Calculated properties

Compound  Space group  Case  Theory  Result
Nb5Co  Cmmm  (010) surface  r2SCAN  adsorption energy of whole H2O in r2SCAN -0.93 eV
SnIn2Te (11-23)  R3m, No. 160  -  r2SCAN+rVV10  surface energy 0.46 J/m²
Mg3CdTe4  P-43m  -  r2SCAN+rVV10  mean surface energy of the equilibrium shape 0.45 J/m²; flatness of the equilibrium shape 1; elongation of the equilibrium shape 1; sphericity of the equilibrium shape 0.916; formation energy of a 5 nm particle -0.775 eV per atom
Ba4Ta2O9  P63/m  -  an estimate of Ce³⁺'s light (r2SCAN+U ΔSCF and a learned potential's force constants, scaled to measurement)  estimated energy of Ce³⁺'s 5d-4f emission 2.92 eV
AlGaMgTe4  I-4, No. 82  -  the study of doping limits (r2SCAN, against HSE06's band edges)  n-type doping limit below the conduction-band bottom 0.52 eV; p-type doping limit above the valence-band top 0.72 eV
Al3Mn  P-1, No. 2  -  r2SCAN  largest atomic moment 2.70 μB; magnetisation 0.00 T; size of the spin polarisation at Fermi level 0.00 %; lead of parallel spins over the best other order -60 meV per magnetic atom
Au3Rh3Sc2  Pmmm, No. 47  -  r2SCAN+rVV10  volume 15.9 Å³ per atom
SnNb3C  Cmcm, No. 63  -  r2SCAN  shear modulus 66 GPa; Young's modulus 175 GPa
La4Ir2NCl  R-3m  no spin  r2SCAN+D4  formation energy -1.18 eV per atom
Pd2Au7  P-31m  -  r2SCAN  density 17.37 g/cm³; energy above competing phases 21 meV/atom; cohesive energy 3.64 eV/atom; states at Fermi level 0.31 per eV per atom
orthorhombic beryllium silicon nitride  Pna21, No. 33  -  HSE06 with spin-orbit coupling where it matters, at 300 K  density-of-states mass of the holes in HSE06 2.14 mₑ
CuMnCl3  R-3  -  r2SCAN+U+rVV10  formation energy -1.20 eV per atom
HfNbB3  Cmcm  -  r2SCAN  volume 10.5 Å³ per atom
Zr4NbGa3  I4/mcm  -  r2SCAN  density 7.17 g/cm³; energy above competing phases 1 meV/atom; cohesive energy 5.29 eV/atom; states at Fermi level 0.64 per eV per atom
BeTe  P4/nmm  -  r2SCAN+rVV10  shear modulus 16 GPa; Young's modulus 40 GPa
Pb2Al5Cu5  Cmmm, No. 65  -  r2SCAN  formation energy 0.08 eV per atom